Computed values

With r2SCAN meta-GGA, we obtain for the 193Ir Mössbauer effect in VWIr$_2$ (Cmmm) a quadrupole splitting (Ir) of 0.82 mm/s, a field gradient Vzz (Ir) of 5.02 ×10²¹ V/m² and a field gradient's asymmetry (Ir) of 0.62.
With r2SCAN meta-GGA, we obtain for the 197Au Mössbauer effect in LaAg$_2$Au$_2$ (I4/mmm) a quadrupole splitting (Au) of -3.03 mm/s, a field gradient Vzz (Au) of -28.6 ×10²¹ V/m² and a field gradient's asymmetry (Au) of 0.00.
Calculations on the 193Ir Mössbauer effect in Nb$_2$IrB$_2$ (Immm) with r2SCAN meta-GGA yield a quadrupole splitting (Ir) of 1.53 mm/s, a field gradient Vzz (Ir) of 9.79 ×10²¹ V/m² and a field gradient's asymmetry (Ir) of 0.27.
Calculations on the 193Ir Mössbauer spectrum of BaIr2Ga9 (P6/mmm) with r2SCAN meta-GGA yield a quadrupole splitting (Ir) of -0.19 mm/s.
Calculations on the 197Au Mössbauer effect in AuZnAl (Fddd) with r2SCAN meta-GGA yield a quadrupole splitting (Au) of 1.02 mm/s, a field gradient Vzz (Au) of 9.12 ×10²¹ V/m² and a field gradient's asymmetry (Au) of 0.60.
With r2SCAN+rVV10, we obtain for the 193Ir Mössbauer effect in La$_2$Ir$_2$Te (P6$_3$/mmc) a quadrupole splitting (Ir) of 2.37 mm/s, a field gradient Vzz (Ir) of 15.3 ×10²¹ V/m² and a field gradient's asymmetry (Ir) of 0.00.
Calculations on the 193Ir Mössbauer spectrum of Mg3Ni2IrIn3 (P-62m) with r2SCAN meta-GGA yield a quadrupole splitting (Ir) of 0.72 mm/s, a field gradient Vzz (Ir) of 4.68 ×10²¹ V/m² and a field gradient's asymmetry (Ir) of 0.00.
Calculations on the 193Ir Mössbauer effect in Sc$_6$IrIn$_5$ (Immm) with r2SCAN meta-GGA yield a quadrupole splitting (Ir) of -1.88 mm/s, a field gradient Vzz (Ir) of -11.8 ×10²¹ V/m² and a field gradient's asymmetry (Ir) of 0.42.
With r2SCAN meta-GGA, we obtain for the 197Au Mössbauer spectrum of CaPdAu (Imma) a quadrupole splitting (Au) of -3.18 mm/s, a field gradient Vzz (Au) of -30.0 ×10²¹ V/m² and a field gradient's asymmetry (Au) of 0.00.
With r2SCAN meta-GGA, we obtain for the 197Au Mössbauer effect in Zr$_3$AuZn$_3$ (Imm2) a quadrupole splitting (Au) of 3.82 mm/s, a field gradient Vzz (Au) of 35.9 ×10²¹ V/m² and a field gradient's asymmetry (Au) of 0.13.
Calculations on the 197Au Mössbauer effect in Tl$_2$AuCl$_4$ (P4/mmm) with r2SCAN+rVV10 yield a quadrupole splitting (Au) of 2.36 mm/s, a field gradient Vzz (Au) of 22.2 ×10²¹ V/m² and a field gradient's asymmetry (Au) of 0.00.
With r2SCAN meta-GGA, we obtain for the 193Ir Mössbauer spectrum of Zr2IrPt (Pmc21) a quadrupole splitting (Ir) of 2.65 mm/s, a field gradient Vzz (Ir) of 17.2 ×10²¹ V/m² and a field gradient's asymmetry (Ir) of 0.02.
With r2SCAN meta-GGA, we obtain for the 197Au Mössbauer effect in NiAuSn$_2$ (Pmmn) a quadrupole splitting (Au) of 2.66 mm/s, a field gradient Vzz (Au) of 25.1 ×10²¹ V/m² and a field gradient's asymmetry (Au) of 0.08.
Calculations on the 197Au Mössbauer effect in La$_6$PdAu (I4/mmm) with r2SCAN meta-GGA yield a quadrupole splitting (Au) of -0.49 mm/s, a field gradient Vzz (Au) of -4.66 ×10²¹ V/m² and a field gradient's asymmetry (Au) of 0.00.
With r2SCAN+rVV10, we obtain for the 193Ir Mössbauer effect in Ba$_2$RuIrGe$_2$ (P$\bar{4}$m2) a quadrupole splitting (Ir) of 2.51 mm/s, a field gradient Vzz (Ir) of 16.3 ×10²¹ V/m² and a field gradient's asymmetry (Ir) of 0.00.
With r2SCAN meta-GGA, we obtain for the 197Au Mössbauer effect in Pd$_5$AuP (P4/mmm) a quadrupole splitting (Au) of 0.27 mm/s, a field gradient Vzz (Au) of 2.53 ×10²¹ V/m² and a field gradient's asymmetry (Au) of 0.00.
With r2SCAN meta-GGA, we obtain for the 193Ir Mössbauer effect in Ni$_2$MnIrO$_8$ (Cmmm) a quadrupole splitting (Ir) of -3.46 mm/s, a field gradient Vzz (Ir) of -22.4 ×10²¹ V/m² and a field gradient's asymmetry (Ir) of 0.10.
With r2SCAN meta-GGA, we obtain for the 193Ir Mössbauer effect in Y$_2$IrAuIn$_4$ (Amm2) a quadrupole splitting (Ir) of 1.90 mm/s, a field gradient Vzz (Ir) of 12.3 ×10²¹ V/m² and a field gradient's asymmetry (Ir) of 0.00.
Calculations on the 197Au Mössbauer spectrum of La3AuC (P21/m) with r2SCAN meta-GGA yield a quadrupole splitting (Au) of -2.52 mm/s, a field gradient Vzz (Au) of -22.7 ×10²¹ V/m² and a field gradient's asymmetry (Au) of 0.54.
Calculations on the 193Ir Mössbauer spectrum of La4RhIrTe2 (P2/m) with r2SCAN+rVV10 yield a quadrupole splitting (Ir) of -1.59 mm/s, a field gradient Vzz (Ir) of -10.2 ×10²¹ V/m² and a field gradient's asymmetry (Ir) of 0.30.
Calculations on the 193Ir Mössbauer effect in Ir$_2$VGa (I4/mmm) with r2SCAN meta-GGA yield a quadrupole splitting (Ir) of 1.76 mm/s, a field gradient Vzz (Ir) of 11.4 ×10²¹ V/m² and a field gradient's asymmetry (Ir) of 0.05.
Calculations on the 197Au Mössbauer effect in Pd$_3$Cu$_4$Au (P4/mmm) with r2SCAN meta-GGA yield a quadrupole splitting (Au) of -0.75 mm/s, a field gradient Vzz (Au) of -7.06 ×10²¹ V/m² and a field gradient's asymmetry (Au) of 0.00.
Calculations on the 197Au Mössbauer effect in Gd$_5$Au$_2$Sb (I4/mcm) with r2SCAN meta-GGA yield a quadrupole splitting (Au) of -1.01 mm/s, a field gradient Vzz (Au) of -9.01 ×10²¹ V/m² and a field gradient's asymmetry (Au) of 0.61.
With r2SCAN meta-GGA, we obtain for the 193Ir Mössbauer spectrum of Hf3MnIr2 (Cmmm) a quadrupole splitting (Ir) of 1.37 mm/s, a field gradient Vzz (Ir) of 8.89 ×10²¹ V/m² and a field gradient's asymmetry (Ir) of 0.04.